Within DFT (r2SCAN), monoclinic Sc5InAlN7 in Cm ((001) biaxial strain, ε = -0.8%) is found to have a largest Al–ligand distance in the first coordination shell of 2.156 Å and an ε⊥ (normal to the (001) plane) of 0.387 %.

Within PET-OMat-S (machine-learned potential), BiCuSeO in P4/nmm is found to have a lowest q = 0 optical phonon frequency ν_opt (minus sign if imaginary) of 45.40 1/cm.

Within PET-OMat-S (machine-learned potential), trigonal KEuAg2As2 in P-3m1 is found to have a C44 of 14.13 GPa.

Within DFT-LDA, rhombohedral AgSn2As2 in R-3m (remark: without LO-TO splitting) is found to have a highest phonon wavenumber at q = 0 (without LO–TO splitting) of 167 1/cm.